Calculated properties

Compound  Symmetry  Theory  Remark  Highest zone-center phonon [cm⁻¹]
Al6GaNAs6  Cm  MACE-MPA-0 (machine-learned potential)  without LO-TO splitting  589